Calculations on an O atom (bonded to 1 In, 1 Ga and 2 Zn; 3.68 Å from the defect) at interstitial H (charge -1; as a hydroxyl; nearest metals Ga at 2.4 Å, In at 2.5 Å, Zn at 2.6 Å, In at 2.7 Å and Zn at 2.7 Å) in InGaZnO₄ (amorphous, quench rate = 270 K/ps) with LAK on r²SCAN geometries (remark: such values missed their lab check; a learned potential made the glass; it may ionize in a larger cell; metals trap two of the electrons, and in HSE06 such forms are almost never as stable as charge +1; includes a lasting rearrangement of the glass) yield a quadrupole coupling C_Q of ¹⁷O of 1.92 MHz.